DFT results

formula  space group  case  method  result
PtHf2Se4Te2  Cm, no. 8  -  rVV10  calculated smallest direct gap 0.363 eV
(100) TaAgSrS4 surface  P2_1/m, no. 11  11.8 Å film  HISS+SOC  calculated smallest direct gap 3.118 eV
SrCO3  Ama2  (110) surface, 8.0 Å film  HISS  calculated smallest direct gap 6.172 eV
(11-20) B2PSb surface  R3m, no. 160  8.6 Å film  HLE16  calculated smallest direct gap 0.852 eV
CaGa2SiN4  I-42m  (100) surface, 9.8 Å film  r²SCAN  calculated smallest direct gap 0.775 eV
ZrS2Br2  P-1  sheet, 2 layers  HSE06+D3(BJ)  calculated smallest direct gap 2.430 eV; hole mass (harmonic mean over directions) 2.837 m_e
(001) BiCa2Na3O6 surface  Fddd, no. 70  5.0 Å film  HSE06  calculated smallest direct gap 2.888 eV
(010) BiSO3F surface  P2_1/m, no. 11  14.2 Å film  HSE12+SOC  calculated smallest direct gap 3.679 eV